DFT results

Q: What does PET-OMat-S+D3(BJ) (machine-learned potential) give for ZrSn₃Se₈ in P-3m1, No. 164?
A: The volume is 25.5 Å³/atom.

Task: estimate the PBEsol result for the (010) surface of GeSi2N4 in P21/m (7.4 Å film).
Answer: specific surface energy 2.63 J/m2